DFT results

Compound	Case	Theory	Remark	Common logarithm of the net per-site reaction rate in s⁻¹ at 250 °C, competition from other reactions ignored	Common logarithm of the net per-site reaction rate in s⁻¹ at 400 °C, competition from other reactions ignored	Common logarithm of the net per-site reaction rate in s⁻¹ at 550 °C, competition from other reactions ignored
amorphous HfO2 with 6.7 F per nm²	reaction [C4H9S]* + MoO2Cl2 → Cl* + [C4H9S]MoO2Cl at a full inhibitor layer of butanethiol (bound by BuSH + F* → C4H9S* + HF; 4.2 per nm²), less one molecule per cell,, 1.19 nm² cell, gas at 10 Pa	transition-state theory on HSE06-D3(BJ)//r2SCAN+rVV10	not checked against measurements; from a constrained structure, not a true saddle; one patch of a glass that a learned potential made; other bonds change too; the slab has a lower form; the true top may be higher; with estimated vibrations	2.0	1.8	1.4